* Pd3Au3Zn2 in P-62m, hexagonal: r2SCAN 4d orbital population per Pd atom (occupied states) 9.5, band center ε_4d − EF of occupied Pd states -2.74 eV, 5d orbital population per Au atom (occupied states) 9.8, band center ε_5d − EF of occupied Au states -4.22 eV, 3d orbital population per Zn atom (occupied states) 10, band center ε_3d − EF of occupied Zn states -7.40 eV
* Y4In5 in P6_3/mcm, hexagonal: r2SCAN 4d orbital population per Y atom (occupied states) 2.1, band center ε_4d − EF of occupied Y states -1.83 eV, 5s orbital population per In atom (occupied states) 1.2, band center ε_5s − EF of occupied In states -5.55 eV, 5p orbital population per In atom (occupied states) 2.1, band center ε_5p − EF of occupied In states -2.22 eV
* ZrNi2P2 in P-3m1, trigonal: r2SCAN 4d orbital population per Zr atom (occupied states) 3.2, band center ε_4d − EF of occupied Zr states -3.09 eV, 3d orbital population per Ni atom (occupied states) 8.8, band center ε_3d − EF of occupied Ni states -2.58 eV, 3p orbital population per P atom (occupied states) 3.8, band center ε_3p − EF of occupied P states -4.69 eV
* PaHfMoO6 in P-31c: r²SCAN+U 4d orbital population per Mo atom (occupied states) 4.0, occupied Mo 4d band center relative to the valence band maximum -2.33 eV, 2p orbital population per O atom (occupied states) 4.8, occupied O 2p band center relative to the valence band maximum -3.11 eV
* HfPd5Sn in P4/mmm, tetragonal: r2SCAN 5d orbital population per Hf atom (occupied states) 2.7, band center ε_5d − EF of occupied Hf states -3.81 eV, 4d orbital population per Pd atom (occupied states) 9.3, band center ε_4d − EF of occupied Pd states -3.74 eV, 5s orbital population per Sn atom (occupied states) 1.4, band center ε_5s − EF of occupied Sn states -8.44 eV
* C22H28I4N4O2PtS2 in P-1, triclinic: r²SCAN+rVV10 2p orbital population per N atom (occupied states) 3.4, occupied N 2p band center relative to the valence band maximum -6.37 eV, 1s orbital population per H atom (occupied states) 0.7, occupied H 1s band center relative to the valence band maximum -5.85 eV, 5d orbital population per Pt atom (occupied states) 8.8, occupied Pt 5d band center relative to the valence band maximum -2.27 eV
* Y2CSb in R-3m, rhombohedral: r2SCAN 4d orbital population per Y atom (occupied states) 1.9, 2p orbital population per C atom (occupied states) 3.4, band center ε_2p − EF of occupied C states -1.66 eV, 5s orbital population per Sb atom (occupied states) 1.6, band center ε_5s − EF of occupied Sb states -9.26 eV, 5p orbital population per Sb atom (occupied states) 3.6
* C7H6ClNS in P-1: r²SCAN+rVV10 2p orbital population per C atom (occupied states) 2.7, occupied C 2p band center relative to the valence band maximum -5.19 eV, 1s orbital population per H atom (occupied states) 0.6, occupied H 1s band center relative to the valence band maximum -6.60 eV, 2p orbital population per N atom (occupied states) 3.9, occupied N 2p band center relative to the valence band maximum -6.21 eV